Simulation summary

[DFT (r2SCAN)] L10 FePd: formation energy = -0.12 eV/atom
[DFT (r2SCAN)] SrVO3F (space group P2_1/c): volume = 14.1 Å³/atom
[hybrid DFT (HSE06)] SrIrO4 (space group P2/c): calculated band gap = 2.17 eV
[DFT (PBEsol)] Sr3NiPd8 (space group P-6m2): formation energy = -0.46 eV/atom